Calculated properties

## Na$_9$Ga$_4$ (Cmcm)
DFT (r2SCAN) results
volume: 25.8 Å³/atom

## RbPb$_2$I$_5$ (I4/mcm), (110) in-plane biaxial strain of +2.25%
DFT (PBEsol) results
theoretical band gap: 1.88 eV